First-principles data

Ta5Fe4Ru (space group P4/mmm) by DFT-r2SCAN -> reflectance at 450 nm 52 %, reflectance at 550 nm 54 %, reflectance at 633 nm 53 %, reflectance at 650 nm 53 %
La₇Pt₃ (space group P6₃mc) by DFT-r2SCAN (remark: metallic, and in good metals electrons carry most of the heat) -> Pugh's ratio B/G 3.41, longitudinal sound velocity vL 2.81 km s⁻¹, transverse sound velocity 1.29 km s⁻¹, vm 1.46 km s⁻¹, Debye temperature 138 K, minimum phonon thermal conductivity 0.31 W/m·K
Ti4Ru7Sb6 (space group Im-3m), 99Ru Mössbauer spectrum by DFT-r2SCAN -> mean IS (vs. metallic Ru) -0.53 mm/s
ScCo₂Si₃ (space group C2/m) by DFT-r2SCAN -> imaginary part of the interband dielectric function at 3 eV 15, imaginary part of the interband dielectric function at 5 eV 11
Ac₂RhSi₃ (space group Fmmm) by DFT-r2SCAN -> electron occupation of the 6d subshell per actinium atom 2.1, EF-referenced center of mass of the occupied Ac 6d partial DOS -2.78 eV, electron occupation of the 5f subshell per actinium atom 0.4, EF-referenced center of mass of the occupied Ac 5f partial DOS -2.91 eV, electron occupation of the 4d subshell per rhodium atom 8.4, EF-referenced center of mass of the occupied Rh 4d partial DOS -2.33 eV
Sr₄AlNbO₈ (space group P2₁/c) by DFT-r2SCAN -> calculated band-gap energy 3.6 eV
Na₂WTe₄O₁₂ (space group C2/c) by r2SCAN shifted to the HSE06 gap -> static refractive index n(0) 2.09, optical permittivity ε_opt 4.36, index of refraction n for 589 nm light 2.16, birefringence in the long-wavelength limit 0.094, birefringence at 589 nm 0.111, Vd 22
CoPtGeAs (space group P3m1) by DFT-r2SCAN -> density of electronic states at εF 0.46 per eV per atom
MgBe₂Se₃ (space group Cc) by DFT-HSE06 -> calculated band-gap energy 3.5 eV
C12H17NO3S (space group P-1) by r2SCAN+rVV10 -> hull distance 169 meV atom⁻¹, cohesive energy per atom 4.61 eV atom⁻¹, ρ_calc 1.41 g cm⁻³
Y₂Zn₅Ge (space group Cmcm) by DFT-r2SCAN -> Y 4d contribution to N(EF) in states per eV per Y atom 0.79, Zn 3d contribution to N(EF) in states per eV per Zn atom 0.009, Ge 4s contribution to N(EF) in states per eV per Ge atom 0.008, Ge 4p contribution to N(EF) in states per eV per Ge atom 0.13
NiCoGeO₄ (space group P4₁22) by r2SCAN+U -> average Bader charge of Ni 1.31 e, average Bader charge of Co 1.38 e, average Bader charge of Ge 2.51 e, average Bader charge of O -1.30 e
NaAc4AuO8 (space group Cmmm) by DFT-r2SCAN -> electric field gradient (EFG) Vzz at sodium nuclei 3.58 ×10²¹ V/m², EFG asymmetry parameter η at the Na site 0.01, abs(CQ) for Na 9.01 MHz, frequency of the uppermost Na NQR line 4.50 MHz
Ce₅Ru₃Al₂ (space group R3) by DFT-r2SCAN -> average volume of cerium atoms by Bader partitioning 22.9 Å³, average volume of ruthenium atoms by Bader partitioning 29.0 Å³, average volume of aluminum atoms by Bader partitioning 14.3 Å³
FeNi₉Si₂ (space group P4/mmm) by DFT-r2SCAN -> ΔHf -0.3 eV atom⁻¹
C₂₀H₂₂N₄O₆ (space group P1̄) by r2SCAN+rVV10 -> hull distance 300 meV atom⁻¹, cohesive energy per atom 4.82 eV atom⁻¹, ρ_calc 1.48 g cm⁻³
SrNiPdGa (space group R3m) by DFT-r2SCAN -> closest Ni–Ga contact distance 2.48 angstrom, closest Pd–Ga contact distance 2.52 angstrom, closest Sr–Ni contact distance 3.01 angstrom
Zr₆PdGe₂ (space group P6̄2m) by DFT-r2SCAN -> abs(CQ) for Ge 23.2 MHz, frequency of the uppermost Ge NQR line 3.87 MHz
SnW₂O₈ (space group P2/c) by DFT-HSE06 -> calculated band-gap energy 4.3 eV
Ni2In-type MnFeGe (space group P63/mmc) by DFT-r2SCAN -> reflectance at 450 nm 48 %, reflectance at 550 nm 52 %, reflectance at 633 nm 52 %, reflectance at 650 nm 53 %
Ti₂PS₂ (space group R3̄m) by r2SCAN+rVV10 -> electron occupation of the 3d subshell per titanium atom 2.8, EF-referenced center of mass of the occupied Ti 3d partial DOS -3.37 eV, electron occupation of the 3p subshell per phosphorus atom 3.9, EF-referenced center of mass of the occupied P 3p partial DOS -4.15 eV, electron occupation of the 3p subshell per sulfur atom 4.5, EF-referenced center of mass of the occupied S 3p partial DOS -3.41 eV
Hf₃Zr₆N (space group Cmc2₁) by DFT-r2SCAN -> electric field gradient (EFG) Vzz at nitrogen nuclei -0.39 ×10²¹ V/m², EFG asymmetry parameter η at the N site 0.69, abs(CQ) for N 0.192 MHz, frequency of the uppermost N NQR line 0.177 MHz
Fe₃Pu(BO₃)₄ (space group C2) by DFT-HSE06 -> calculated band-gap energy 2.2 eV
Ca₂InSbP (space group P2₁/m) by r2SCAN+rVV10 -> electron occupation of the 5s subshell per indium atom 1.2, EF-referenced center of mass of the occupied In 5s partial DOS -6.11 eV, electron occupation of the 5p subshell per indium atom 2.1, electron occupation of the 5s subshell per antimony atom 1.8, EF-referenced center of mass of the occupied Sb 5s partial DOS -9.27 eV, electron occupation of the 5p subshell per antimony atom 4.0
HgO₂ (space group C2/m) by r2SCAN+rVV10 -> electric field gradient (EFG) Vzz at oxygen nuclei 26.2 ×10²¹ V/m², EFG asymmetry parameter η at the O site 0.68, abs(CQ) for O 16.2 MHz, frequency of the uppermost O NQR line 4.53 MHz
Ba3Au3Ga2 (space group Cmcm) by DFT-r2SCAN -> average Bader charge of Ba 1.22 e, average Bader charge of Au -1.22 e, average Bader charge of Ga 0.01 e
Y₂ScIn₂ (space group P4/mbm) by DFT-r2SCAN -> electric field gradient (EFG) Vzz at indium nuclei -6.62 ×10²¹ V/m², EFG asymmetry parameter η at the In site 0.54, abs(CQ) for In 123 MHz, frequency of the uppermost In NQR line 20.1 MHz
FeOsO4 (space group I41md) by r2SCAN+U -> average Bader charge of Fe 1.95 e, average Bader charge of Os 2.40 e, average Bader charge of O -1.09 e
CsScTeSe (space group R3m) by r2SCAN+rVV10 shifted to the HSE06 gap -> refractive index at 589 nm (E ⊥ c) 3.29, refractive index along the c axis at 589 nm 2.71
Pt9GaSn2 (space group P4/mmm) by DFT-r2SCAN -> ρ × λ (worst axis) 32.5 ×10⁻¹⁶ Ω m²
Nb3V3Sb2 (space group R32) by DFT-r2SCAN -> average Bader charge of Nb 0.28 e, average Bader charge of V 0.52 e, average Bader charge of Sb -1.21 e
GdNiB₅O₁₀ (space group P2₁/c) by DFT-HSE06 -> calculated band-gap energy 5.2 eV